DFT results

Formula	Symmetry	Functional	Result
HfAu₃Te₄	P4̄3m	HSE	κ-weighted median phonon MFP (HSE06, BTE, 300 K) 49.0 nm; relative contribution of four-phonon processes to the scattering of heat-carrying modes at 300 K, from the Boltzmann transport equation with HSE06 18.0 %
GaSrP	Pnma	HSE	κ-weighted median phonon MFP (HSE06, BTE, 300 K) 36.6 nm; relative contribution of four-phonon processes to the scattering of heat-carrying modes at 300 K, from the Boltzmann transport equation with HSE06 4.7 %
LiCaCrF6	P-31c	HSE	κ-weighted median phonon MFP (HSE06, BTE, 300 K) 13.4 nm; relative contribution of four-phonon processes to the scattering of heat-carrying modes at 300 K, from the Boltzmann transport equation with HSE06 8.7 %; increase in lattice thermal conductivity on isotopic purification at 300 K (HSE06) 0.18 %
CrRb₂O₃	C2/c	HSE	κ-weighted median phonon MFP (HSE06, BTE, 300 K) 1.6 nm; relative contribution of four-phonon processes to the scattering of heat-carrying modes at 300 K, from the Boltzmann transport equation with HSE06 22.2 %